Simulation summary

| crystal | symmetry | case | functional | result |
|---|---|---|---|---|
| Sr4AuGa3 | Pmm2 | 197Au Mössbauer spectrum | r2SCAN | quadrupole splitting ΔE_Q of Au -2.45 mm/s; Au-site V_zz -22.9 ×10²¹ V/m²; electric field gradient asymmetry η at the gold nucleus 0.22 |
| Pt2AuIn | I4/mmm | 197Au Mössbauer spectrum | r2SCAN | quadrupole splitting ΔE_Q of Au -1.25 mm/s; Au-site V_zz -11.8 ×10²¹ V/m²; electric field gradient asymmetry η at the gold nucleus 0.00 |
| PtIrYGe2 | P4/nmm, no. 129 | iridium-193 Mössbauer spectra | r2SCAN | quadrupole splitting ΔE_Q of Ir 0.69 mm/s; Ir-site V_zz 4.50 ×10²¹ V/m²; electric field gradient asymmetry η at the iridium nucleus 0.00 |
| AuBaI6 | P-1, no. 2 | gold-197 Mössbauer spectra | r2SCAN+rVV10 | quadrupole splitting ΔE_Q of Au 1.12 mm/s; Au-site V_zz 10.2 ×10²¹ V/m²; electric field gradient asymmetry η at the gold nucleus 0.45 |
| Au2ZrSc2 | P4/mbm, no. 127 | gold-197 Mössbauer spectra | r2SCAN | quadrupole splitting ΔE_Q of Au 3.71 mm/s; Au-site V_zz 34.8 ×10²¹ V/m²; electric field gradient asymmetry η at the gold nucleus 0.18 |
| AuMgY4 | F-43m, no. 216 | gold-197 Mössbauer spectra | r2SCAN | quadrupole splitting ΔE_Q of Au 5.01 mm/s; Au-site V_zz 47.2 ×10²¹ V/m²; electric field gradient asymmetry η at the gold nucleus 0.00 |
| V6MoIr | Amm2 | 193Ir Mössbauer spectrum | r2SCAN | quadrupole splitting ΔE_Q of Ir 0.32 mm/s; Ir-site V_zz 1.92 ×10²¹ V/m²; electric field gradient asymmetry η at the iridium nucleus 0.66 |
| AuPtLa2 | P2_1/m, no. 11 | gold-197 Mössbauer spectra | r2SCAN | quadrupole splitting ΔE_Q of Au 2.30 mm/s; Au-site V_zz 21.0 ×10²¹ V/m²; electric field gradient asymmetry η at the gold nucleus 0.44 |
| AuRhLa2 | Amm2, no. 38 | gold-197 Mössbauer spectra | r2SCAN | quadrupole splitting ΔE_Q of Au -1.50 mm/s; Au-site V_zz -12.8 ×10²¹ V/m²; electric field gradient asymmetry η at the gold nucleus 0.80 |
| AuPtY2 | Amm2, no. 38 | gold-197 Mössbauer spectra | r2SCAN | quadrupole splitting ΔE_Q of Au -2.01 mm/s; Au-site V_zz -17.0 ×10²¹ V/m²; electric field gradient asymmetry η at the gold nucleus 0.85 |
| AuPbCl3 | P2_1/c, no. 14 | gold-197 Mössbauer spectra | r2SCAN+rVV10 | quadrupole splitting ΔE_Q of Au -4.05 mm/s; Au-site V_zz -37.0 ×10²¹ V/m²; electric field gradient asymmetry η at the gold nucleus 0.44 |
| Zn3AuCa4 | Pmm2, no. 25 | gold-197 Mössbauer spectra | r2SCAN | quadrupole splitting ΔE_Q of Au 1.90 mm/s; Au-site V_zz 15.9 ×10²¹ V/m²; electric field gradient asymmetry η at the gold nucleus 0.89 |
| AuPdCa2As2 | P-6m2, no. 187 | gold-197 Mössbauer spectra | r2SCAN | quadrupole splitting ΔE_Q of Au 3.85 mm/s; Au-site V_zz 36.3 ×10²¹ V/m²; electric field gradient asymmetry η at the gold nucleus 0.00 |
| AuRb6Br5 | C2/m, no. 12 | gold-197 Mössbauer spectra | r2SCAN+rVV10 | quadrupole splitting ΔE_Q of Au 0.00 mm/s; Au-site V_zz -0.042 ×10²¹ V/m²; electric field gradient asymmetry η at the gold nucleus 0.31 |
| Zn6AuAg5 | Cmmm, no. 65 | gold-197 Mössbauer spectra | r2SCAN | quadrupole splitting ΔE_Q of Au 0.28 mm/s |
| Ir3Ni2Y | P6/mmm, no. 191 | iridium-193 Mössbauer spectra | r2SCAN | quadrupole splitting ΔE_Q of Ir -2.88 mm/s; Ir-site V_zz -18.6 ×10²¹ V/m²; electric field gradient asymmetry η at the iridium nucleus 0.13 |
| IrGe2 | Cmce, no. 64 | iridium-193 Mössbauer spectra | r2SCAN | quadrupole splitting ΔE_Q of Ir -0.55 mm/s; Ir-site V_zz -3.55 ×10²¹ V/m²; electric field gradient asymmetry η at the iridium nucleus 0.09 |
| LaAuSn2 | P21/m | 197Au Mössbauer spectrum | r2SCAN | quadrupole splitting ΔE_Q of Au -1.86 mm/s; Au-site V_zz -17.2 ×10²¹ V/m²; electric field gradient asymmetry η at the gold nucleus 0.35 |
| AuY4SeS2 | P2/m, no. 10 | gold-197 Mössbauer spectra | r2SCAN | quadrupole splitting ΔE_Q of Au 2.64 mm/s; Au-site V_zz 22.4 ×10²¹ V/m²; electric field gradient asymmetry η at the gold nucleus 0.84 |
| YAu2Zn2Ga | P-3m1 | 197Au Mössbauer spectrum | r2SCAN | quadrupole splitting ΔE_Q of Au 1.99 mm/s; Au-site V_zz 18.7 ×10²¹ V/m²; electric field gradient asymmetry η at the gold nucleus 0.00 |
| AuFrS2 | Cmcm, no. 63 | gold-197 Mössbauer spectra | r2SCAN+rVV10 | quadrupole splitting ΔE_Q of Au 2.54 mm/s; Au-site V_zz 23.0 ×10²¹ V/m²; electric field gradient asymmetry η at the gold nucleus 0.51 |
| CrIrO4 | Cmmm | 193Ir Mössbauer spectrum | r2SCAN | quadrupole splitting ΔE_Q of Ir -2.98 mm/s; Ir-site V_zz -19.3 ×10²¹ V/m²; electric field gradient asymmetry η at the iridium nucleus 0.05 |
| AuNpP2O8 | P-1, no. 2 | gold-197 Mössbauer spectra | r2SCAN | quadrupole splitting ΔE_Q of Au -3.60 mm/s; Au-site V_zz -33.8 ×10²¹ V/m²; electric field gradient asymmetry η at the gold nucleus 0.20 |
| CaMgAuAl | Cmc21 | 197Au Mössbauer spectrum | r2SCAN | quadrupole splitting ΔE_Q of Au 2.42 mm/s; Au-site V_zz 22.7 ×10²¹ V/m²; electric field gradient asymmetry η at the gold nucleus 0.17 |
| IrRuCo | Cmcm, no. 63 | iridium-193 Mössbauer spectra | r2SCAN | quadrupole splitting ΔE_Q of Ir 0.40 mm/s; Ir-site V_zz 2.58 ×10²¹ V/m²; electric field gradient asymmetry η at the iridium nucleus 0.26 |
| MgIrGe | P4/nmm | 193Ir Mössbauer spectrum | r2SCAN | quadrupole splitting ΔE_Q of Ir 0.87 mm/s; Ir-site V_zz 5.65 ×10²¹ V/m²; electric field gradient asymmetry η at the iridium nucleus 0.00 |
| Ga2IrEu | Cmcm, no. 63 | iridium-193 Mössbauer spectra | r2SCAN | quadrupole splitting ΔE_Q of Ir 2.30 mm/s; Ir-site V_zz 14.8 ×10²¹ V/m²; electric field gradient asymmetry η at the iridium nucleus 0.14 |
| Ir4LaB4 | P4_2/n, no. 86 | iridium-193 Mössbauer spectra | r2SCAN | quadrupole splitting ΔE_Q of Ir -2.01 mm/s; Ir-site V_zz -12.2 ×10²¹ V/m²; electric field gradient asymmetry η at the iridium nucleus 0.63 |
| IrLiRb2H6 | P-3m1, no. 164 | iridium-193 Mössbauer spectra | r2SCAN | quadrupole splitting ΔE_Q of Ir 0.03 mm/s; Ir-site V_zz 0.168 ×10²¹ V/m²; electric field gradient asymmetry η at the iridium nucleus 0.00 |
| IrCaP | I4_1md, no. 109 | iridium-193 Mössbauer spectra | r2SCAN | quadrupole splitting ΔE_Q of Ir -4.22 mm/s; Ir-site V_zz -24.1 ×10²¹ V/m²; electric field gradient asymmetry η at the iridium nucleus 0.92 |
| Ba2AuP3 | Fmmm | 197Au Mössbauer spectrum | r2SCAN+rVV10 | quadrupole splitting ΔE_Q of Au -4.70 mm/s; Au-site V_zz -40.3 ×10²¹ V/m²; electric field gradient asymmetry η at the gold nucleus 0.80 |
| IrYSi2 | Cmcm, no. 63 | iridium-193 Mössbauer spectra | r2SCAN | quadrupole splitting ΔE_Q of Ir 0.74 mm/s; Ir-site V_zz 4.73 ×10²¹ V/m²; electric field gradient asymmetry η at the iridium nucleus 0.32 |